First-principles data

| Crystal | Space group | System | Functional | Remark | Result | expt. |
|---|---|---|---|---|---|---|
| silver bismuth sulfide Ag3BiS4 | I-42m, No. 121 | - | PET-OMAD-S (machine-learned potential) | without LO-TO splitting | highest phonon wavenumber at q = 0 (without LO–TO splitting) 252 cm-1 | - |
| calcium tin sulfide CaSnS3 | Pnma, No. 62 | - | vdW-DF2 | - | computed bandgap 0.44 eV | CaSnS3 (orthorhombic, Pnma): band gap 1.72 eV (film) |
| intermetallic AgCu2Ga | P4/mmm, No. 123 | - | GGA-PBEsol | doubtful: differences from other cells or methods may come from unequal k-meshes, smearings or other settings; without LO-TO splitting | highest phonon wavenumber at q = 0 (without LO–TO splitting) 214 cm-1 | - |
| scandium indium sulfide ScInS2 | R-3m, No. 166 | -1% biaxial strain in the (0001) plane | HSE06 | - | a 3.717 angstrom; lattice parameter c 22.50 angstrom; calculated density 4.143 g cm⁻³; average distance from each atom to its closest neighbor 2.727 angstrom; minimum distance from S to its nearest neighbors 2.585 angstrom; longest S–neighbour distance in the first coordination sphere 2.585 angstrom | - |
| ordered CoNiAs0.25P0.75 | I4mm, No. 107 | - | GGA-PBEsol | - | incompressibility 217 GPa | - |
| In3AlP2Sb2 | Cmm2 | - | GGA-PBEsol | without LO-TO splitting | highest phonon wavenumber at q = 0 (without LO–TO splitting) 365 cm-1 | - |
| Al5N2PAs2 | R3m, No. 160 | - | HSE03 | - | DOS near EF (about ±0.2 eV) 0.031 states/eV per atom | - |
| intermetallic Co4Ni3Pt3Cu2 | I4/mmm, No. 139 | - | r²SCAN | - | ΔEf -0.10 eV atom⁻¹ | - |
| ordered Ga0.6Al0.4As0.8Sb0.2 | R3m, No. 160 | - | PET-OMAD-S (machine-learned potential) | - | incompressibility 60 GPa | - |
| vanadium molybdenum oxide V2MoO8 | Cmm2, No. 35 | - | AK13 | - | computed min. direct gap 1.726 eV | - |
| In3AlN3Sb | Pmm2, No. 25 | - | HSE06 | - | wavenumber of the lowest-lying optical phonon at the Brillouin zone centre (negative if imaginary) 72.06 cm-1 | - |
| ordered Sn0.5Ge0.5S0.25Te0.75 | R3m, No. 160 | - | r²SCAN | without LO-TO splitting | highest phonon wavenumber at q = 0 (without LO–TO splitting) 211 cm-1 | - |
| lithium yttrium rhodium antimonide LiYRhSb | F-43m, No. 216 | - | PET-MAD-S 1.6 (machine-learned potential) | - | V/N 18.3 Å³ per atom | - |
| B3As2Sb | I-4m2, No. 119 | at 10 GPa | r²SCAN | - | ΔV/V -6.626 % | - |
| intermetallic V3Hg | Pm-3n, No. 223 | - | SevenNet-0 (machine-learned potential) | - | Hill shear modulus 25.72 GPa; VRH Young's modulus 73.34 GPa; C11 237.6 GPa; C12 128.6 GPa; C44 14.73 GPa; νH 0.426 | - |
| δ′-niobium nitride | P63/mmc, No. 194 | -1.6% uniaxial strain along [0001] | LDA | - | wavenumber of the lowest-lying optical phonon at the Brillouin zone centre (negative if imaginary) 181.6 cm-1 | - |